First-principles data

Crystal & Space group & Functional & Electron DOS mass m$_{de}$ [mₑ] & Effective density of states in the conduction band at 300 K [cm^-3] & Energy separation to the next conduction band [eV] & Effective mass (holes) [mₑ] & Hole density-of-states effective mass [mₑ] & N$_{v}$ at 300 K [cm^-3] \\
\hline
monoclinic CsB$_{7}$O$_{12}$H$_{2}$ & C2/c, #15 & r2SCAN & 0.56 & 1.1e+19 & 0.61 & 13 & 11 & 9.2e+20 \\